formula; symmetry; functional; remark; smallest first-neighbour distance of arsenic [angstrom]; maximum first-shell bond length around arsenic [angstrom]
CsK₂AsO₄; I4̄2m; DFT-r2SCAN; doubtful: two programs disagree under PBEsol; 1.702; 1.702